Simulation summary

hydroxylated monoclinic HfO$_2$($\bar{1}$11) surface (2.3 terminal OH/nm², 2.3 bridging OH/nm²), O atom (in Cl3MoO; bonded to Mo) of the adsorbed product of the step O-H* + MoOCl4 → O-MoOCl3* + HCl, coverage 0.76 per nm² by HSE06 ΔSCF on r2SCAN+rVV10 geometries (remark: its lab check passed, but had no case like this; the product may have lower forms; less sure, as electrons probably drifted into a level that the hole pulls down) → O 1s XPS binding energy referred to the vacuum level of the surface before adsorption and calibrated to a single measured peak 536.24 eV, O 1s relative binding energy (substrate line set to zero) 1.04 eV
α-cristobalite SiO$_2$(101) slab terminated by 2.4 Me3SiO and 2.4 OH groups per nm² of surface, O atom (in a molecule with no bond to the surface; bonded to C; accepting 2 H bonds from O) of intact adsorbed acetylacetone (enol), coverage 0.61 per nm² by HSE06 ΔSCF on r2SCAN+rVV10 geometries (remark: its lab check passed, but had no case like this; one of several forms of this termination; at best metastable, as a reacted form is lower) → O 1s XPS binding energy referred to the vacuum level of the surface before adsorption and calibrated to a single measured peak 536.87 eV, O 1s relative binding energy (substrate line set to zero) -0.35 eV
amorphous Al2O3 with 7.2 OH per nm², surface O atom (bonded to H, and to C of the adsorbate; 0.2 Å below the adsorbate-free surface's top heavy atom) beside reacted CF2 (turned into CH2F2O (with H2O from the slab, with no bond to the surface)), coverage 0.90 per nm² by PBEsol ΔSCF on r2SCAN+rVV10 geometries (remark: its lab check passed, but had no case like this; one small patch, and a learned potential made the glass; the surface is metastable, as it has a lower form; other products may be lower) → O 1s XPS binding energy referred to the vacuum level of the surface before adsorption and calibrated to a single measured peak 540.45 eV, O 1s relative binding energy (substrate line set to zero) 4.41 eV
amorphous InGaZnO4 with 6.9 OH per nm², surface O atom (bonded to Zn and Ga, and to C of the adsorbate; 0.4 Å below the adsorbate-free surface's top heavy atom) beside intact adsorbed hexafluoroacetylacetone (enol), coverage 0.86 per nm² by r2SCAN ΔSCF on r2SCAN+rVV10 geometries (remark: its lab check passed, but had no case like this; one small patch, and a learned potential made the glass; the surface is metastable, as it has a lower form; at best metastable, as a reacted form is lower; a bond of the surface opens) → O 1s XPS binding energy referred to the vacuum level of the surface before adsorption and calibrated to a single measured peak 536.62 eV, O 1s relative binding energy (substrate line set to zero) 2.07 eV, initial-state term of ΔE$_B$(O 1s) relative to the substrate line 1.18 eV, final-state contribution to the O 1s core-level shift relative to the substrate peak 0.89 eV
clean Ru(0001), O atom (in CO; bonded to C; one of 2 alike) of the adsorbed product of the step Co(C5H5)(CO)* → Co(C5H5)* + CO* (earlier: CoCp(CO)2 dissociates at its bond to CO), coverage 0.99 per nm² by RPBE ΔSCF on r2SCAN+rVV10 geometries (remark: its lab check passed, but had no case like this; not fully relaxed in its magnetic state; may be in another magnetic state; the product may have lower forms) → O 1s core-level binding energy relative to E$_F$ (calibrated against one experimental peak) 531.73 eV
monoclinic HfO2(001) between Ti3AlC(001) electrodes, O atom (bonded to 2 Hf at 2.00 to 2.03 Å and 1 Ti at 2.15 Å; 2.9 Å from the defect's centre; 2.1 Å into the monoclinic HfO2(001) from the electrode's outer plane) at interstitial N (0.4 Å outside the electrode's outer plane) in a stack by r2SCAN ΔSCF (remark: atoms' shifts narrowly missed their lab check; one small model of the interface; the stack's own moments are left out; the oxide's binding energies are probably too high) → O 1s core-level binding energy referenced to E$_F$ and calibrated against one experimental peak 530.88 eV
GaAs(110) (clean surface), O atom (bonded to C, and to Ga of the surface; accepting an H bond from O) of intact adsorbed acetylacetone (enol), coverage 0.74 per nm² by HSE06 ΔSCF on r2SCAN+rVV10 geometries (remark: its lab check passed, but had no case like this; less sure, as electrons probably drifted into a level that the hole pulls down) → O 1s XPS binding energy referred to the vacuum level of the surface before adsorption and calibrated to a single measured peak 537.47 eV
Ir(111), with a quarter layer of O in fcc hollows (2×2), surface O atom (bonded to Ir, and to Si of the adsorbate; 0.8 Å above the adsorbate-free surface's top heavy atom) beside reacted trisilylamine (split into H4NSi3 (on Ir and O) and 5 × H (on Ir)), coverage 0.98 per nm² by RPBE ΔSCF on r2SCAN+rVV10 geometries (remark: its lab check passed, but had no case like this; other products may be lower) → O 1s core-level binding energy relative to E$_F$ (calibrated against one experimental peak) 529.34 eV
HfO$_2$ (monoclinic, (001) orientation) between TiN(111) electrode layers, O atom (bonded to 1 Hf at 2.06 Å and 3 Ti at 2.12 to 2.19 Å; 1.2 Å outside the electrode's outer plane) in a stack by r2SCAN ΔSCF (remark: atoms' shifts narrowly missed their lab check; one small model of the interface; the oxide's binding energies are probably too high) → O 1s core-level binding energy referenced to E$_F$ and calibrated against one experimental peak 531.32 eV